Q: What does PET-OMat-S (machine-learned potential) give for Zn$_7$S$_3$SeTe$_3$ (space group R3m, No. 160)?
A: The bulk modulus is 52 GPa.

Q: What does PET-MAD-S 1.6+D3(BJ) (machine-learned potential) give for Sr2TeH2 (space group I4/mmm)?
A: The lowest optical phonon at the zone centre (negative if imaginary) is 94.48 cm⁻¹.